Simulation summary

* Al1 Fe6 Ga2 in C2/m, monoclinic, neutral antisite Al on the Ga sublattice, 27-atom simulation cell, with respect to the elemental phases: BEEF-vdW (remark: doubtful: it includes the strain energy of another functional's geometry) formation enthalpy -0.3 eV
* α-Cu3V2O8 in P-1, Br substituting for O (site 2 of 4), 1 in 16: r²SCAN total magnetic moment per cell 5 Bohr magnetons, max. atomic spin moment m_s 0.670 Bohr magnetons
* B2 PdAl in Pm3̄m, cubic: LAK density of states within about 0.4 eV of the Fermi energy 0.309 states/eV per atom
* La1 Mg1 Ni2 P2 in P3̄m1, trigonal, Al replacing Mg, substitution level 1/4: optPBE-vdW (remark: doubtful: it includes the strain energy of another functional's geometry) energy of substitution 0.2 eV